Calculated properties

Crystal, Symmetry, Theory, Result
Sr3ScCrO6, R-3c, r²SCAN+U, oxygen electric field gradient (Vzz) 2.44 ×10²¹ V/m²; asymmetry parameter η of the O EFG tensor 0.36; O quadrupolar coupling constant CQ (absolute value) 1.51 MHz; highest pure quadrupole resonance frequency of oxygen 0.442 MHz
CaCo2SbN, Cmcm, r²SCAN, mean atomic volume 16 Å³ per atom
PaCs2I6, No. 225, r²SCAN+rVV10 shifted to the HSE06 gap, energy at which direct absorption first reaches 10 per micrometre 5.13 eV; direct contribution to the absorption coefficient at 589 nm 0.00 per μm; ideal solar cell efficiency for a 0.5 μm thick absorber with direct absorption only 0.1 %
RuNiYGe2, No. 119, r²SCAN, worst-axis ρ0λ 19.5 ×10⁻¹⁶ Ω m²